Simulation summary

Formula	Symmetry	Theory	Remark	Pugh's ductility index (B/G)	Longitudinal sound velocity [km/s]	vt [km/s]	Mean sound velocity vm [km/s]	θ_Debye [K]	κph,min [W/(m K)]
Ta2Nb2Mn	I4/mmm	DFT-r2SCAN	metallic, and in good metals electrons carry most of the heat	2.88	4.94	2.41	2.71	317	0.84
BiMnIrO6	P4_2nm	r2SCAN+U	metallic, and in good metals electrons carry most of the heat	2.81	5.16	2.54	2.85	372	1.1
MgHfCuIn	P4mm	DFT-r2SCAN	metallic, and in good metals electrons carry most of the heat	2.06	3.87	2.10	2.35	263	0.64
Sc4ZrCo5	P4/mmm	DFT-r2SCAN	metallic, and in good metals electrons carry most of the heat	1.59	5.74	3.36	3.72	443	1.1
MgNbPd4	C2/m	DFT-r2SCAN	metallic, and in good metals electrons carry most of the heat	2.87	4.94	2.41	2.71	323	0.87
Ir2Ga3	P-3m1	DFT-r2SCAN	metallic, and in good metals electrons carry most of the heat	3.29	4.59	2.13	2.40	286	0.79
Rh8Pt	I4/mmm	DFT-r2SCAN	metallic, and in good metals electrons carry most of the heat	1.81	6.02	3.40	3.78	468	1.2
C24H26N4O6S2	P-1	r2SCAN+rVV10	-	2.86	3.62	1.76	1.98	281	0.90
C7H5CuN5O3	P-1	r2SCAN+rVV10	-	2.19	3.87	2.06	2.30	315	0.94
garnet-type Ca3Zn3Te2O12	-	DFT-r2SCAN	-	1.94	6.31	3.49	3.89	500	1.4
Ru2AlSi	P4/mmm	DFT-r2SCAN	metallic, and in good metals electrons carry most of the heat	1.86	7.19	4.03	4.48	572	1.6
Y6TeSe5	C2/m	r2SCAN+rVV10	metallic, and in good metals electrons carry most of the heat	2.31	4.62	2.42	2.71	277	0.62
BaGeN2	Cmce	DFT-r2SCAN	-	3.40	4.74	2.18	2.46	287	0.78
Eu3InP3	Pnma	r2SCAN+rVV10	-	1.74	3.75	2.14	2.38	241	0.52
Ti6PdBi	Pm-3	DFT-r2SCAN	metallic, and in good metals electrons carry most of the heat	1.84	5.29	2.97	3.31	381	0.94
Ag2CuRhF6	P21/c	DFT-r2SCAN	-	7.67	4.08	1.36	1.55	197	0.69